Simulation summary

Crystal & Case & Functional & ¹¹B Fermi contact term A_iso [MHz] & Axial part b of the boron-11 hyperfine tensor (where A∥ = a + 2b) [MHz] & CQ(¹¹B) [MHz] & net spin within the atom's Voronoi cell [electrons] \\
\hline
cubic boron nitride & iron-on-boron substitution, charge 0, spin 5/2, about Td symmetry, nucleus: B with 4 N at 1.56 Å, 3.61 Å from the atom with the most spin, mean of 6 alike & DD-PBE0 on HSE06 geometries & -0.02 & 0.53 & -0.04 & 0.000 \\